PBE0-D3(BJ) gives gaseous In(allyl)Cl2 a shortest In-C distance (centre to ligand) of 2.157 Å, a longest In-C distance (centre to ligand) of 3.854 Å, a In-Cl distance (centre to ligand) of 2.325 Å, an intrinsic atomic orbital charge on the central In of 0.99 e and a Bader charge on the central In of 1.45 e.
ωB97X-D3(BJ) predicts that gaseous InMe2Et⁺ (doublet, cation of: ethyldimethylindium) has a shortest In-C distance (center to ligand) of 2.091 Å, a longest In-C distance (center to ligand) of 2.541 Å, a smallest C-In-C angle of 97 degrees and a largest C-In-C angle of 165 degrees.
ωB97X-D3(BJ) predicts that gaseous InMe3(thf)⁺ (doublet, cation of: trimethyl(tetrahydrofuran)indium) has a shortest In-C distance (center to ligand) of 2.104 Å, a longest In-C distance (center to ligand) of 2.614 Å, a In-O distance of 2.236 Å, a smallest C-In-C angle of 96 degrees, a largest C-In-C angle of 156 degrees and a smallest C-In-O angle of 91 degrees.
ωB97X-D3(BJ) predicts that gaseous In(C5Me5)⁺ (doublet, cation of: (pentamethylcyclopentadienyl)indium) has a shortest In-C distance (center to ligand) of 2.913 Å and a longest In-C distance (center to ligand) of 2.939 Å.